{"formula": "interstitial H near the interface of amorphous La2O3 on amorphous SiO2", "case": "4.2 Å into the amorphous SiO2 from interface 1, bonded to 1 O at charge +1, bonded to 1 Si at charge -1, Fermi level at the VBM of amorphous La2O3, against H2 molecules", "xc": "r2SCAN", "remark": "one site in one model; not converged with the cell's size; its depth differs with its charge; not checked against measurements", "formation energy, charge state +1 [eV]": -1.36}
{"formula": "CHCHCCCHCHCC adsorbed on Rh(100)", "xc": "r2SCAN+rVV10//rev-vdW-DF2", "remark": "the same calculation in rev-vdW-DF2 missed its lab check", "formation energy with CH₄(g) and H₂(g) as reference states [eV]": 8.35}